[DFT-PBEsol] Mg2PdSc (F-43m): elastic stiffness c44 = 42.65 GPa, ν (Hill average) = 0.342, vL (polycrystal) = 4.960 km s⁻¹, S-wave velocity of the polycrystalline material = 2.430 km s⁻¹, Debye temperature (elastic) = 307.6 K
[SevenNet-0+D3(BJ) (machine-learned potential)] ordered ZnSe0.5Te0.125S0.375 (R3m): elastic stiffness c44 = 18.02 GPa, maximum zone-centre phonon frequency ω_max of the modelled cell = 265.2 cm-1, alloy formation enthalpy from the R3m parent compounds Zn2SeTe and Zn2SeS = 14.23 meV/atom, ν (Hill average) = 0.357, vL (polycrystal) = 4.321 km s⁻¹, S-wave velocity of the polycrystalline material = 2.039 km s⁻¹
[PET-OMat-S (machine-learned potential)] IrRu2Sc3 (P-3m1): elastic stiffness c44 = 69.15 GPa, ν (Hill average) = 0.325, vL (polycrystal) = 5.091 km s⁻¹, S-wave velocity of the polycrystalline material = 2.595 km s⁻¹, Debye temperature (elastic) = 339.4 K
[SevenNet-0 (machine-learned potential)] Au15Pt (P-6m2): elastic stiffness c44 = 8.93 GPa, ν (Hill average) = 0.460
[PET-OMat-S (machine-learned potential)] Nb5Pd2 (I4/mmm): elastic stiffness c44 = 17.69 GPa, ν (Hill average) = 0.418, vL (polycrystal) = 4.823 km s⁻¹, S-wave velocity of the polycrystalline material = 1.814 km s⁻¹, Debye temperature (elastic) = 236.1 K
[DFT-PBEsol] AgF4Sb (P4/mmm): elastic stiffness c44 = 14.39 GPa, ν (Hill average) = 0.368, vL (polycrystal) = 4.428 km s⁻¹, S-wave velocity of the polycrystalline material = 2.025 km s⁻¹, Debye temperature (elastic) = 279.0 K
[DFT-PBEsol] CaLaPdAu (F-43m): elastic stiffness c44 = 23.79 GPa, ν (Hill average) = 0.350, vL (polycrystal) = 3.468 km s⁻¹, S-wave velocity of the polycrystalline material = 1.667 km s⁻¹, Debye temperature (elastic) = 195.1 K
[DFT-PBEsol] CaCsIO6Sr (R3): elastic stiffness c44 = 26.65 GPa, maximum zone-centre phonon frequency ω_max of the modelled cell = 674.4 cm-1, alloy formation enthalpy from the R3 parent compounds CsSr2O6I and CsCa2O6I = -9.900 meV/atom, ν (Hill average) = 0.330, vL (polycrystal) = 4.732 km s⁻¹, S-wave velocity of the polycrystalline material = 2.383 km s⁻¹